## α-diarsenic tritelluride, +2% equibiaxial strain in (001), other strain components zero
DD-r2SCANH results
theoretical band gap: 0.55 eV
experiment: unstrained As2Te3 (C2/m): band gap = 1.0 eV (298 K)

## TaMoSe2Te2 [P3m1, No. 156], (0001) biaxial strain, ε = -1.6%
r2SCAN+rVV10 results
strain normal to the (0001) plane: 0.567 %

## CaZrO3 [R3c]
LAK results
theoretical smallest direct gap: 5.198 eV

## Pb3SnO6 [R-3], at 6 GPa
PBEsol0 results
volume: 13.3 Å³ per atom

## CaRhCoP2 [I-4m2, No. 119]
MS-PBEl results
volume: 15.1 Å³ per atom

## BaSrBiF [P4/nmm]
PBEsol+D3 results
formation energy: -2.10 eV per atom

## VFeCoSi [F-43m]
GGA-PBEsol results
lattice constant a: 5.586 Å
density: 7.385 g/cm³
mean distance to the nearest neighbour: 2.419 Å

## MoMn2Al [Fm-3m], -4.5% biaxial strain in the (001) plane
PBEsol+DMFT results
largest lasting moment of a d shell in the paramagnet: 1.461 μB
largest instantaneous moment of a d shell: 2.458 μB
mass enhancement of the quasiparticles: 2.817